{"compound": "alpha-quartz SiO2", "space_group": "P3221", "system": "B on Si's site next to interstitial Na, charge 0", "method": "DFT (r2SCAN)", "average Bader charge of 2 O atoms 1.3 Å from the defect center [e]": -1.62, "atoms-in-molecules (AIM) charge of one oxygen atom 2.2 Å from the defect's center [e]": -1.62, "atoms-in-molecules (AIM) charge of one oxygen atom 2.6 Å from the defect's center [e]": -1.62, "atoms-in-molecules (AIM) charge of one silicon atom 2.6 Å from the defect's center [e]": 3.25, "atoms-in-molecules (AIM) charge of one silicon atom 2.9 Å from the defect's center [e]": 3.26, "average Bader charge of 2 O atoms 3.0 Å from the defect center [e]": -1.64}